When the band of the O-H stretch of hydrogen-bonded OH bonded to Si (one mode per cell) at the reacting site before the step Ga-O-H* + HfCl4 → Ga-O-HfCl3* + HCl (earlier: GaMe3 binds at O-H and loses Me as CH4, then H2O replaces the grafted group's Me with OH, releasing CH4 (twice)) on hydroxylated (101) face of α-cristobalite SiO2 with 4.9 OH nm⁻² present as single silanols (A_cell = 1.6 nm²) is calculated with rev-vdW-DF2 (remark: such values missed their lab check in r2SCAN+rVV10), the harmonic vibrational wavenumber ν̃ is 3458 cm⁻¹.